Simulation summary

At the r2SCAN+U level, Mn3SiO8 in Immm shows a gain of a spin spiral over the lowest collinear order of 0.0 meV per magnetic atom, a twist of the spin spiral of 0 ° per nm, an angle from collinear of the spiral's nearest spins that turn of 0.00 ° and a share of a twist's cost that competing couplings take away of 5 %.

At the r2SCAN+U level, orthorhombic NiAl<sub>2</sub>O<sub>4</sub> in Imma shows a gain of a spin spiral over the lowest collinear order of 0.0 meV per magnetic atom, an angle from collinear of the spiral's nearest spins that turn of 0.00 ° and a twist of the spin spiral of 0 ° per nm.

According to r2SCAN+U, rhombohedral Ba<sub>3</sub>LaMo<sub>3</sub>O<sub>12</sub> in R3c has a gain of a spin spiral over the lowest collinear order of 0.0 meV per magnetic atom, an angle from collinear of the spiral's nearest spins that turn of 0.00 ° and a twist of the spin spiral of 0 ° per nm.

At the r2SCAN+U level, rhombohedral SrFe<sub>4</sub>V<sub>2</sub>O<sub>12</sub> in R-3 shows a gain of a spin spiral over the lowest collinear order of 0.0 meV per magnetic atom, an angle from collinear of the spiral's nearest spins that turn of 0.00 ° and a twist of the spin spiral of 0 ° per nm.